DFT results

Task: estimate the DFT (r2SCAN) result for Sr6Au2O (P21/c).
Answer: V/N 33.2 Å^3/atom